alpha-Al2O3 [R-3c], Ir on Al's site, charge +3, spin 3/2, about C3 symmetry; PBEsol on HSE06 geometries; net spin on all the Al atoms: 0.06 electrons; net spin on all the Ir atoms: 1.34 electrons; net spin on all the O atoms: 1.60 electrons
w-aluminum nitride, complex formed by B on the Al site and Sc on the Al site, q = +1, S = 1/2, approximate Cs symmetry; PBEsol on HSE06 geometries; net spin on all the Al atoms: 0.02 electrons; net spin on all the B atoms: 0.00 electrons; net spin on all the N atoms: 0.97 electrons; net spin on all the Sc atoms: 0.00 electrons